Formula	Case	Theory	Remark	Average polar displacement of Zr along a [Å]	Mean Zr polar displacement along the b axis [Å]	Mean polar displacement Δ_Zr along c [Å]	Ionic contribution to the polarization based on formal charges [μC cm⁻²]
perovskite-phase BaZrO3 with 1 indium substituted for zirconium and 1 hydrogen interstitial for every 8 formula units	Pm-symmetry configuration, lowest in energy of those found, stress σ = 0, pseudocubic directions with c ≥ b ≥ a	GGA-PBEsol	not checked against measurements; includes local shifts around the defects	0.005	0.023	0.000	1.3